DFT results

| formula | space group | system | theory | remark | result |
|---|---|---|---|---|---|
| hydroxylated α-Al2O3(0001), with 15.3 bridging OH per nm² | - | surface O atom (bonded to H and 2 Al, and to Mo of the adsorbate; level with the adsorbate-free surface's top heavy atom) beside the adsorbed product of the step O-H* + O-MoF5* → (O)2MoF4* + HF (earlier: MoF6 binds at O-H and loses F as HF), coverage 0.73 per nm² | r2SCAN+rVV10 | the product may have lower forms | d(O–H) 0.96 Å; shortest O–Al bond length 1.84 Å; max. O-Al bond distance 1.98 Å; substrate–adsorbate bond distance d(O–Mo) 2.32 Å |
| surface step NiCl₂* + H* ⟶ NiCl* + HCl* on NiSi₂(111) terminated by Si | - | - | r2SCAN+rVV10//rev-vdW-DF2 | the same calculation in rev-vdW-DF2 missed its lab check | E_a relative to separately adsorbed reactants 1.79 eV |
| amorphous SiO₂ surface bearing 4.1 OH groups per nm² | - | reaction O-H* + HfCp2Me2 → O-Hf(C5H5)2Me* + CH4 (HfCp2Me2 = bis(cyclopentadienyl)dimethylhafnium) at a full inhibitor layer of bis(dimethylamino)dimethylsilane (bound by SiMe2(NMe2)2 + H* → SiC4H12N* + C2H7N; 2.1 per nm²), at a gas pressure of 10 Pa, in a 1.45 nm² simulation cell | transition-state theory on optB88-vdW//r2SCAN+rVV10 | not checked against measurements; one patch of a glass that a learned potential made; the slab has a lower form; with estimated vibrations | E_a(from adsorbed state, 250 °C) in the Arrhenius rate law 1.60 eV; log10 of the first-order rate constant for reaction of the adsorbed species, in s⁻¹, at 250 °C -4.0; log10(k_rev/s⁻¹) at 250 °C -6.4; log10 of the probability of reaction per gas-surface collision at 250 °C -11.9 |
| the reactant complex of the gas-phase oxidative addition RhCp + CH4 → RhH(CH3)Cp | - | triplet | ωB97X-D3(BJ) | - | d(C–H) for the bond broken by the reaction 1.12 Å; Mayer bond order of the reaction's scissile C–H bond 0.89; distance between the Rh and C atoms that become bonded in the reaction 2.43 Å; MBO of the Rh–C bond that forms in the reaction 0.24; distance between the Rh and H atoms that become bonded in the reaction 2.07 Å; MBO of the Rh–H bond that forms in the reaction 0.12 |
| splitting of a free SiCl₂(AsH₃) molecule into neutral SiCl(AsH₃) and Cl fragments | - | - | CCSD(T)//ωB97X-D3(BJ) | not checked against measurements | bond dissociation energy at 0 K 4.17 eV |
| gaseous CF3CH2I⁻ | - | doublet, anion of: 1,1,1-trifluoro-2-iodoethane | ωB97X-D3(BJ) | - | maximum Hirshfeld N_α − N_β on one F atom 0.04; Hirshfeld ρ_spin(C not bonded to H) 0.06; integrated spin density on the CH₂ fragment (Hirshfeld partitioning) 0.59; Hirshfeld spin density on I 0.29 |
| aqueous half-reaction [MoO2F2(H2O)2] + e⁻ ⇌ [MoOF2(OH)2]⁻ + H2O | - | - | ωB97M-V/SMD//B3LYP-D4 with 12 explicit outer waters | the method's mean absolute error on like measurements is 0.19 V | E° vs SHE 0.11 V |
| ordered Hf₀.₅Zr₀.₅O₂ | Pc | polar orthorhombic phase, Hf and Zr in alternate (001) planes, atom: O with 2 Hf at 2.12 to 2.24 Å and 2 Zr at 2.15 to 2.26 Å | r2SCAN ΔSCF | such values missed their lab check | ΔE_B(O 1s) relative to the perfect-crystal O site average 0.21 eV |
| AlN with 16.7% cation-site Y doping in the layered-hexagonal (h-BN-type) phase, layers held planar | - | film constrained in plane to the (0001) net of the wurtzite phase, equibiaxial strain +3%, alloy modeled by one Al₄₀Y₈N₄₈ SQS | r2SCAN+rVV10 | - | ECN of Al 3.8; average bond length of Al 1.909 Å; ECN of Y 4.7; average bond length of Y 2.197 Å; ECN of N 3.7; average bond length of N 1.929 Å |
| the gas-phase dissociative ionization e⁻ + SiEt(OMe) → SiEt⁺ + OCH3 + 2 e⁻ | - | - | ωB97M-V//ωB97X-D3(BJ) | not checked against measurements | thermodynamic threshold energy at 0 K 11.29 eV |
| diamond-cubic Ge | Fd-3m | interstitial Zn, in the growth that favours it most, with chemical potentials relative to the elements of 0 eV for Zn | r2SCAN with HSE06 band edges | an unsure finite-size correction; a lower state may be missing; the defect may not keep this charge in a larger cell; not checked against measurements | ΔE_f(q = -1) with the Fermi energy at the VBM 4.05 eV |
| W(CO)₅ adsorbate on the silicon-terminated (112) face of tetragonal-phase WSi₂ | - | - | rev-vdW-DF2 | - | shortest W–Si bond length between adsorbate and surface 2.50 Å; shortest tungsten-tungsten bond from adsorbate to surface 3.13 Å; shortest C–Si bond length between adsorbate and surface 1.86 Å; shortest C–W bond length between adsorbate and surface 2.38 Å; shortest O–Si bond length between adsorbate and surface 1.67 Å; maximum W–C bond distance in the adsorbate 2.18 Å |
| polar orthorhombic (Pca21) ZrO2 with Al on 6.25% of the cation sites and compensating vacancies on 1.56% of the O sites | - | (111) film at +1% biaxial strain, one quasi-random Zr30Al2O63 cell, single domain, axis 1 the long one and 3 along the polarization as counted from fluorite | DFT-r2SCAN | not checked against measurements | elastic constant C11 264 GPa; elastic constant C22 359 GPa; elastic constant C33 379 GPa; elastic constant C23 125 GPa; elastic constant C13 79 GPa; elastic constant C12 97 GPa |
| WC (tungsten carbide) | P6̄m2 | vacancy-mediated migration of nickel, C-site species + V_C pair, chemical-potential range cut off by elemental precipitation or spontaneous vacancies, stability against other compounds not imposed | RPBE on r2SCAN geometries | the same calculation in r2SCAN missed its lab check; diffusion in real samples may be far faster | activation energy of diffusion with equilibrium vacancies, W-rich 4.08 eV; activation energy of diffusion with equilibrium vacancies, C-rich 4.49 eV |
| cleavage reaction N₂H₄(a) → 2 NH₂(a) on the NH-covered Rh(111) facet (7.9 NH per square nanometre) | - | 1.01 nm² of surface per periodic cell | rev-vdW-DF2 | the barrier may be too high, as the path starts above the reactants' lowest state; the layer rearranges into a higher form than its reference, and a lower one may exist | N···N distance in the TS, breaking bond 1.86 Å; ν‡ (magnitude of the imaginary frequency, fixed slab) 359 1/cm; net Bader charge on the adsorbate in the activated complex -0.08 e; ΔE_ZPE‡ for the forward reaction -0.10 eV |
| ZrO₂ (polar orthorhombic, No. 29) doped with Ga and Ta on 3.12% and 3.12% of the cation sites respectively | - | fully relaxed, one Zr₃₀GaTaO₆₄ SQS, lowest unconstrained polarization switching pathway found for 32 f.u. | HSE06 on r2SCAN+rVV10 geometries | not checked against measurements | ferroelectric switching barrier 21.1 meV per formula unit |
| α-gallium nitride | - | rhodium at an interstitial site (Rhᵢ), net spin moment: 1 μB for charge +2, 2 μB for charge +1 | DD-r2SCAN | from an extrapolated curve; such barriers missed their lab check, and real ones can be far lower | classical activation energy for hole capture at charge +1, from the CC diagram 0.24 eV |
| free-standing single layer of 1T-PtS₂ with one adsorbed antimony atom | - | - | DFT-HSE06 | - | ground-state charge for electron chemical potential at midgap 0.00 e; largest stable q (signed) 1 e; lower limit of the stable charge-state range -1 e |
| the aqueous cleavage of the Si-Br bond of SiH(SiH3)2-Br (a cluster model of silicon after a halogen's etch) by HF2⁻ | - | 3 further explicit waters, etchant at 1 mol/L, associative path | ωB97M-V/C-PCM//B3LYP-D4 | this method missed its lab check; in ωB97M-V/SMD it lies below a neighboring minimum, so is no barrier from that side | Gibbs free energy of the first transition state (Si-F bond formation and H transfer) relative to the separated reactants at 25 °C 22.6 kJ/mol |
| (031) twin boundary in TiSi₂ with the C54 structure | - | axis convention a < b < c | r2SCAN + Landauer transport | this method missed its lab check on pure metals' clean boundaries | AR 1.57 fΩ m²; mean reflection coefficient for electrons 48.9 %; specific Landauer conductance (per unit area) 0.3117 ×10¹⁵ S/m² |
| non-crystalline SiO₂ with 1 mol of OH per 6 mol of Si (simulation cell Si₃₆O₇₅H₆) | - | reaction Si-OH + HCl → Si-Cl + H2O of one molecule with one Si-OH bond, at one 1.61 Å bond picked for a low transition state, with the attacked Si bonded to 4 O, and the leaving O to 1 H and 1 Si at an angle of 125° to the bond, in the product | r2SCAN+rVV10 | the glass is a bond-switching model | interatomic distance from the attacked Si center to the Cl of the reacting molecule 2.01 Å |
| amorphous Si3N4 with 4.3 NH2 and 4.3 NH per nm² | - | reaction N-H* + MoO2Cl2 → N-MoO2Cl* + HCl at a full inhibitor layer of HCOOH (bound by HCOOH + NH2* → CHO2* + NH3; 4.3 per nm²), 1.16 nm² cell | optB88-vdW//r2SCAN+rVV10 | not checked against measurements; an unconfirmed saddle; its edge-sharing tetrahedra may be unusually reactive; one patch of a glass that a learned potential made; the slab has a lower form | E_TS relative to the separated reactants 0.19 eV; E_a from the adsorbed state 1.14 eV |
| Si4O5N2 on Si(001) | - | N atom (bonded to 4 Si at 1.78 to 1.89 Å; 1.9 Å from the defect's centre; 0.5 Å into the amorphous Si4O5N2 from the interface) at a Si dangling bond (backed by two N and one O) (charge +1; 1.4 Å into the amorphous Si4O5N2 from the interface) in a stack | PBEsol ΔSCF on HSE06 geometries | atoms' shifts narrowly missed their lab check; one small model of the interface | N 1s CLS vs. the same atom with the defect absent 1.83 eV; N 1s ΔBE, initial-state part (with defect minus without, same atom) 1.92 eV; final-state relaxation contribution to the N 1s BE shift vs. the same atom with no defect -0.09 eV |
| acid attack by aqueous H₃O⁺ on the silicon nitride model cluster SiF₃-N(SiH₃)₂ with hydrolysis of its Si–N bond | - | 1 M etchant, 3 more waters treated explicitly, associative channel | DLPNO-CCSD(T)/CBS//B3LYP-D4 plus ωB97M-V/SMD solvation | this method missed its lab check; ωB97M-V's Si-N barriers are far below those from measured etch rates | activation free energy at 25 °C (largest rise from the reactants or any earlier minimum) 84.6 kJ/mol; per-bond log10 TST rate (rate in s⁻¹) for 1 M etchant at T = 25 °C -2.0 |